First-principles data

Within r2SCAN+rVV10, Cu2BeGeSe4 (I-42m) is found to have an incompressibility of 75 GPa.